First-principles data

DFT-r2SCAN run on Li3Sc(BO3)2 [#14] finished: principal component of the electric field gradient at the scandium site = -2.36 ×10²¹ V/m², electric field gradient asymmetry η at the scandium nucleus = 0.47, Sc quadrupolar coupling magnitude = 12.5 MHz, highest nuclear quadrupole resonance frequency of scandium = 2.63 MHz, principal component of the electric field gradient at the boron site = 2.76 ×10²¹ V/m², electric field gradient asymmetry η at the boron nucleus = 0.04
DFT-r2SCAN run on YMoFe11 [Imm2] finished: first-neighbor distance r(Mo–Fe) = 2.37 Å, Fe–Fe nearest-neighbor distance = 2.39 Å, first-neighbor distance r(Y–Fe) = 3.00 Å